DFT results

| Compound | Symmetry | System | Method | Remark | Result |
|---|---|---|---|---|---|
| GeSi$_2$ | Pmna | neutral native germanium interstitial (Ge$_\text{i}$), Si-rich limit, 24-atom supercell | MACE-MPA-0 (machine-learned potential) | - | ΔE$_f$ 3.49 eV |
| SrCd$_2$ | Imma | - | LDA | - | calculated VBM–CBM gap 0.00 eV |
| Hf4Zr3N8 | C2/m | - | r²SCAN | - | a 9.058 Å; unit-cell parameter b 9.059 Å; c lattice constant 6.398 Å |
| K$_6$InTe$_4$Cl | P6$_3$mc | substitutional sulfur impurity at the tellurium site (S$_\text{Te}$) (4-fold site), site fraction 1/16 | r²SCAN | - | a 11.38 Å; c lattice constant 7.998 Å; average distance from the dopant site to its nearest neighbor 2.467 Å; relative change in mean atomic volume -1.045 % |
| Ti$_3$TaGe$_2$Si$_6$ | C222 | neutral antisite silicon on the germanium sublattice (Si$_\text{Ge}$), 24-site supercell, all Δμ = 0 relative to the elemental phases | r²SCAN | - | ΔE$_f$ -0.29 eV |
| Y$_3$Cu$_4$Zn$_2$ | C2/m | (010) face, 8.5 Å thick film | r²SCAN | - | N(E) within ~0.2 eV of E$_F$ 0.642 states/eV per atom |
| In$_4$GaTe$_5$ | Immm | (100) face, 8.6 Å thick film | HISS | doubtful: it includes the strain energy of another functional's geometry | surface formation energy 0.30 J/m² |
| Mn5Si3-type Nb$_5$Si$_3$ | - | substitutional cadmium impurity at the niobium site (Cd$_\text{Nb}$) (8-fold site), site fraction 1/20 | r²SCAN | - | ΔE$_{sub}$ 2.83 eV |
| Mn$_4$AlGa$_3$Ge$_4$ | I4mm | - | PBEsol | - | cell volume per atom 14.4 A^3/atom |
| Ga$_5$AlP$_3$As$_3$ | P3m1 | neutral vacancy on the arsenic sublattice (V$_\text{As}$) (site 2 of 3), 36-site supercell, all Δμ = 0 relative to the elemental phases | HSE06 | doubtful: it includes the strain energy of another functional's geometry | ΔE$_f$ 3.75 eV |
| Zr3Ir2NiZnAl2 | Amm2 | (010) surface, 6.1 Å film | r²SCAN | - | calculated VBM–CBM gap 0.00 eV |
| Sr$_3$PbTe$_4$ | P4/mmm | - | PBEsol | - | single-crystal elastic constant C13 9.81 GPa; single-crystal elastic constant C33 91.85 GPa; single-crystal elastic constant C44 12.85 GPa; Hill-averaged Poisson ratio 0.258; longitudinal acoustic velocity (polycrystalline average) 3.407 km/s; polycrystalline shear wave velocity 1.946 km/s |
| LaYFe$_2$CSi$_2$ | Cm | - | OFR2 | doubtful: it includes the strain energy of another functional's geometry | ΔE$_{mix}$ vs. C2/m Y$_2$Fe$_2$CSi$_2$ and C2/m La$_2$Fe$_2$CSi$_2$ 25.95 meV atom⁻¹ |
| NbMn$_4$In | F$\bar{4}$3m | substitutional lead impurity at the indium site (Pb$_\text{In}$), site fraction 1/4 | r²SCAN | doubtful | ΔE$_{sub}$ 0.06 eV |
| SnGe$_{11}$ | P$\bar{4}$m2 | substitutional phosphorus impurity at the germanium site (P$_\text{Ge}$) (site 1 of 6), site fraction 1/44 | r²SCAN+D3(BJ)-ATM | doubtful: it includes the strain energy of another functional's geometry | ΔE$_{sub}$ 0.51 eV |
| ScIn$_2$Ga$_2$N$_5$ | Cm | - | r²SCAN+SOC | - | average electron effective mass 0.21 m0 |